Calculated properties

DFT-r2SCAN gives a Si–H defect pair (Si_{Hf}–Hᵢ) in monoclinic HfO₂ (q = +1, point group C1) a H-O bond distance at the defect site of 0.986 Å, a H···A distance (A = nearest acceptor faced by the defect H, here O) of 1.735 Å, a mean Si–O distance (defect Si to 3 O neighbours) of 1.641 Å and a total spin magnetic moment of 0 μB.